Computed values

With PBEsol+D3, we obtain for KNa2ZnH5 (Immm) (-1.5% biaxial (001) strain at constant perpendicular cell length) an E_strain of 2.208 meV/atom and an average in-plane stress (tensile positive) of -1.313 GPa.

With optPBE-vdW, we obtain for ordered Hf0.5Ti1.5GaN (P3m1) a D(E) averaged from about 0.2 eV below to about 0.2 eV above E_F of 0.403 states/eV per atom.

Calculations on BaCuAgO2 (C2/c) with MACE-MPA-0 (machine-learned potential) yield a transverse wave speed c_T in a polycrystalline solid of 1.592 km/s and a θ_D from elastic constants of 202.6 K.

With DFT-r2SCAN, we obtain for MgNi2In (P4/mmm) a ρ of 7.410 g/cc, an average distance from each atom to its closest neighbor of 2.655 angstrom, an a-axis length of 4.252 angstrom, a cell parameter along the c axis of 3.180 angstrom and a shortest Ni nearest-neighbor distance of 2.655 angstrom.

With DFT-r2SCAN, we obtain for In2SnS (I-42d) (-0.75% isotropic strain within the (001) plane) an E_strain of 0.555 meV/atom and an average in-plane stress (tensile positive) of -0.391 GPa.

Calculations on Sc2Y (I4/mmm) with DFT-r2SCAN yield a ρ of 3.580 g/cc, an average distance from each atom to its closest neighbor of 3.304 angstrom, an a-axis length of 3.441 angstrom, a cell parameter along the c axis of 14.01 angstrom and a mean Sc-site bond distance (CN = 12) of 3.373 angstrom.

Calculations on Ga2Sb4N3As3 (Pmm2) with DFT-r2SCAN (remark: without LO-TO splitting) yield a highest phonon wavenumber at q = 0 (without LO–TO splitting) of 465 cm-1.

Calculations on Ti3Cu2NiGaAl2 (Amm2) with r2SCAN+rVV10 yield a formation energy of -0.43 eV/atom.

Calculations on Pd2Au2Zn (I4/mmm) with DFT-PBEsol yield a bulk modulus of 177 GPa.

With AM05, we obtain for Cu2SnTe3 (Imm2) (+3% isotropic strain within the (010) plane) a D(E) averaged from about 0.2 eV below to about 0.2 eV above E_F of 0.179 states/eV per atom.

Calculations on AuGa (P2_1/m) with DFT-PBEsol yield a D(E) averaged from about 0.2 eV below to about 0.2 eV above E_F of 0.272 states/eV per atom, an average v_F of 9.171 10⁵ m/s, a Drude ħω_p (rms average over x, y and z) of 6.770 eV and a ⟨ρλ⟩ (orientational average) of 12.19 10⁻¹⁶ Ω m².

With PET-OMat-S (machine-learned potential), we obtain for ordered In0.6Al0.4P0.8Sb0.2 (Imm2) a θ_D from elastic constants of 308.3 K.